| compound | symmetry | theory | result |
|---|---|---|---|
| Tl4OTe | P21/m | r2SCAN+rVV10 | O-site V_zz -0.58 ×10²¹ V/m²; EFG asymmetry parameter η at the O site 0.87; magnitude of the O quadrupole coupling constant 0.356 MHz; O NQR frequency ν_NQR (highest line) 0.096 MHz; Te-site V_zz -6.06 ×10²¹ V/m²; EFG asymmetry parameter η at the Te site 0.57 |
| AlAgMg2 | Cmcm | r²SCAN | Al-site V_zz 2.03 ×10²¹ V/m²; EFG asymmetry parameter η at the Al site 0.39; magnitude of the Al quadrupole coupling constant 7.18 MHz; Al NQR frequency ν_NQR (highest line) 2.09 MHz |